First-principles data

crystal, symmetry, method, CBM effective mass [m_0]
rhombohedral Pb4RhSb3O13, No. 160, DFT-r2SCAN, 0.32
monoclinic Rb3BiNp2Se6, No. 12, r2SCAN+rVV10, 4.30
SrZnF5, C2/c, DFT-r2SCAN, 24.00
rhombohedral K3Nd3PaS8, No. 166, r2SCAN+rVV10, 0.84